Calculated properties

| crystal | case | method | remark | magnetization inside the outgoing fragment's atomic spheres at 12.83 fs [μB] | magnetization inside the outgoing fragment's atomic spheres at 23.25 fs [μB] | magnetization inside the outgoing fragment's atomic spheres at 36.81 fs [μB] | magnetization inside the outgoing fragment's atomic spheres at 50.22 fs [μB] | magnetization inside the outgoing fragment's atomic spheres at 64.62 fs [μB] | magnetization inside the outgoing fragment's atomic spheres at 79.71 fs [μB] |
|---|---|---|---|---|---|---|---|---|---|
| m-HfO2(-111) fluorinated to 18.3 F atoms/nm² | recoil ejection of HfF from the surface, outward-normal kick to the whole HfF group incl. shared ligands, 4 Hf-O, 3 Hf-F and 1 F-Hf bonds to the surface, Hf 2.72 Å below the highest atom, 1.31 nm² cell, 0 K, one trajectory, 22.25 eV recoil, departing fragment = kicked atoms plus ligands that stayed on them, minus any that broke away | r2SCAN molecular dynamics | may be off, as the trajectory didn't conserve energy well | 0.00 | 0.00 | 0.00 | 0.00 | 0.00 | 0.00 |